Calculated properties

Formula	System	Functional	Remark	Result
H-Si(111) surface with each top Si atom singly terminated	etch step (*Si)Si(OH)3 + HCl(g) → *SiH + SiCl(OH)3(g) (HCl breaking the last Si-Si back bond), supercell cross-section 1.15 nm²	r2SCAN+rVV10	not checked against measurements	adsorption energy before reaction (negative if bound) -0.40 eV; reaction energy (from the separated reactants to the separated products) -0.78 eV; reaction energy (from the separated reactants to the adsorbed products, before desorption) -1.05 eV; desorption energy of the gaseous product 0.27 eV
α-cristobalite SiO2(101) surface with a coverage of 4.9 F/nm²	etch step (*O)2SiF2 + CF4(g) → (*O)SiF3 + *OCF3 (CF4 breaking the Si-O back bond; once the site has reacted with 1 HF), supercell cross-section 1.63 nm²	HSE06-D3(BJ)//r2SCAN+rVV10	not checked against measurements	adsorption energy before reaction (negative if bound) -0.14 eV; reaction energy (from the separated reactants to the product) 0.73 eV; reaction energy (from the separated reactants to the product, at the best site found) 0.22 eV
H-terminated Si(001)-(2×1)	reaction PH3(g) + H* → PH2* + H2(g) (exchange with a surface group; the two bonds swap partners) at a surface Ge atom next to Si, periodic surface cell, 2.36 nm²	ωB97M-V//r2SCAN+rVV10	not checked against measurements	adsorption energy before reaction (negative if bound) -0.28 eV; reaction energy (from the separated reactants to the separated products) -0.24 eV; reaction energy (from the separated reactants to the adsorbed products, before desorption) -0.29 eV; desorption energy of the gaseous product 0.04 eV
otherwise H-terminated 4H-SiC(0001)	reaction SiH2(g) + CH3* → CH2(SiH3)* (insertion in a surface bond) at a surface Si atom, H on an adjacent Si, 0.98 nm² surface cell	ωB97M-V//r2SCAN+rVV10	not checked against measurements; a structure isn't fully relaxed	adsorption energy before reaction (negative if bound) -0.27 eV; reaction energy (from the separated reactants to the product) -2.32 eV
fluorinated α-Al2O3(0001), with 10.2 F per nm²	ligand transfer F* + SiCl2(CH3)2 → Cl* + SiFCl(CH3)2, which hands Cl to a top Al atom (originally bonded to 2 O and 2 F), 1.37 nm² cell	RPBE//r2SCAN+rVV10	not checked against measurements; the starting site has a lower form	adsorption energy before reaction (negative if bound) 0.22 eV; reaction energy (from the separated reactants to the separated products) -0.16 eV; reaction energy (from the separated reactants to the adsorbed products, before desorption) 0.50 eV; desorption energy of the gaseous product -0.66 eV
a-Si3N4 (NH2 areal density = 4.3 nm⁻², NH areal density = 4.3 nm⁻²)	etch step (*N)2(*NH)SiF + H2O(g) → (*N)(*NH)SiF(OH) + *NH (H2O breaking the Si-N back bond (to *N)), at the Si atom initially bonded to one F (1.61 Å) and three N (1.70, 1.78, 1.82 Å), 1.82 Å bond cleaved, 1.16 nm² surface cell	RPBE//r2SCAN+rVV10	not checked against measurements; one patch of a glass that a learned potential made; one site of one small amorphous model; the surface is metastable, as it has a lower form	adsorption energy before reaction (negative if bound) -0.34 eV